First-principles data

GGA-PBE run on Nb2CrSi6 [C222] finished: density of states within about 0.2 eV of the Fermi level = 0.423 states/eV per atom
GGA-PBEsol run on LiSb2 [P21/m], keeping the MgSb2 lattice (remark: doubtful) finished: density of states within about 0.2 eV of the Fermi level = 0.359 states/eV per atom
GGA-PBE run on L10 PtZn, ε_biax = -3.6% in the (001) plane, all other strains zero finished: density of states within about 0.2 eV of the Fermi level = 0.223 states/eV per atom, mean Fermi velocity = 11.70 10⁵ m/s, energy relative to the unstrained cell = 51.42 meV/atom, mean in-plane stress, positive in tension = -17.20 GPa
LAK run on RuCoNiSi6 [Imm2] finished: density of states within about 0.2 eV of the Fermi level = 0.316 states/eV per atom
r²SCAN run on TaSnPtS6 [P3m1], under 2 GPa finished: density of states within about 0.2 eV of the Fermi level = 0.222 states/eV per atom
r²SCAN run on bcc Na finished: density of states within about 0.2 eV of the Fermi level = 0.446 states/eV per atom, mean Fermi velocity = 11.26 10⁵ m/s
GGA-PBEsol run on Ti4CN3 [C2/m], +0.8% uniaxial strain along [100] finished: density of states within about 0.2 eV of the Fermi level = 0.356 states/eV per atom, energy relative to the unstrained cell = 0.851 meV/atom, uniaxial stress, positive in tension = 3.714 GPa
GGA-PBEsol run on TiSe2, nanosheet, strained +0.5% along both in-plane axes finished: density of states within about 0.2 eV of the Fermi level = 0.298 states/eV per atom, energy relative to the unstrained cell = 0.386 meV/atom, mean in-plane stress, positive in tension = 0.352 N/m
r²SCAN run on NbMo2 [P-3m1], (0001)-plane biaxial strain: +3.6% finished: density of states within about 0.2 eV of the Fermi level = 0.542 states/eV per atom, mean Fermi velocity = 7.475 10⁵ m/s, energy relative to the unstrained cell = 38.34 meV/atom, mean in-plane stress, positive in tension = 10.50 GPa
GGA-PBEsol run on BaEuV2O6 [P4/mmm] (remark: doubtful) finished: density of states within about 0.2 eV of the Fermi level = 0.798 states/eV per atom, spin polarisation near the Fermi level = 55.80 %
r2SCAN+rVV10 run on NbTe2 [R3m] finished: density of states within about 0.2 eV of the Fermi level = 0.913 states/eV per atom, mean Fermi velocity = 2.615 10⁵ m/s
GGA-PBE run on NiAs2 [Fm-3m], ε_[110] = +0.5%, uniaxial finished: density of states within about 0.2 eV of the Fermi level = 0.326 states/eV per atom, mean Fermi velocity = 5.455 10⁵ m/s, energy relative to the unstrained cell = 0.068 meV/atom, uniaxial stress, positive in tension = 0.296 GPa
LDA run on MoZrC2 [P3m1] finished: density of states within about 0.2 eV of the Fermi level = 0.472 states/eV per atom
TPSS run on ScBN2 [Pmm2], keeping the AlBN2 lattice finished: density of states within about 0.2 eV of the Fermi level = 0.171 states/eV per atom
r²SCAN run on HfZrTi2NbN5 [Imm2] finished: density of states within about 0.2 eV of the Fermi level = 0.402 states/eV per atom
GGA-PBE run on MnP-type NiGe, (100)-plane biaxial strain: -1.6% finished: density of states within about 0.2 eV of the Fermi level = 0.293 states/eV per atom